According to r2SCAN+rVV10, RbSO2Br (Pmmn) has a nearest-neighbour S–O distance of 1.47 Å, a nearest-neighbour S–Br distance of 2.86 Å and a nearest-neighbour Rb–O distance of 3.02 Å.